According to r²SCAN molecular dynamics, the recoil ejection of SiF3 from the surface of initially bare Si(100), with buckled dimers (p(2×2)), then modified (added F: 13.5 per nm²) (kick along the outward normal to the group SiF3 as a whole, which has 1 Si-Si bond to the surface and whose Si lies 1.24 Å below the highest atom, 1.18 nm² cell at 0 K, one trajectory after a recoil of 4.865 eV) has a kinetic energy of the SiF3 along the normal (at 264.44 fs) of 0.24 eV.